{"formula": "a shorted capacitor of polar (Pca21) Hf0.5Zr0.5O2 (001) between Ti-ended TiN(111) electrodes", "case": "8 cation planes thick, ordered alloy, rock-salt TiN strained to fit the film, abrupt single-domain model, polarization counted from cubic fluorite, polarized from bottom to top, with one added O atom in the top electrode, one per 79 Å², neutral cell", "xc": "RPBE on r2SCAN+rVV10 geometries", "remark": "not checked against measurements; an electrode reconstructed; the defect may be spread over several sites; the film became distorted at an interface", "energy to add one O relative to O₂ at 0 K, uncorrected [eV]": -4.09}